Simulation summary

At the PBEsol on HSE06 geometries level, Au<sub>Zr</sub> in baddeleyite (ZrO<sub>2</sub>) (charge -2, spin 1/2, about C1 symmetry, nucleus: Zr with 7 O at 2.00 to 2.28 Å, 3.67 Å from the atom with the most spin) (remark: hardly checked against measurements for such a metal; the isotropic part lacks core polarization) shows an anisotropic component (A∥ − A<sub>iso</sub>)/2 of the ⁹¹Zr hyperfine tensor of -1.06 MHz.

At the DD-PBE0 on HSE06 geometries level, the (Al<sub>Hf</sub>–Al<sub>Hf</sub>) defect complex in ordered Hf<sub>0.5</sub>Zr<sub>0.5</sub>O<sub>2</sub> in Pc, #7 (polar orthorhombic phase, Hf and Zr in alternate (001) planes, charge -1, spin 1/2, about C1 symmetry, nucleus: Zr with 7 O at 2.03 to 2.33 Å, 2.22 Å from the atom with the most spin) (remark: this charge is never the stable one; the isotropic part lacks core polarization) shows an anisotropic component (A∥ − A<sub>iso</sub>)/2 of the ⁹¹Zr hyperfine tensor of -0.56 MHz.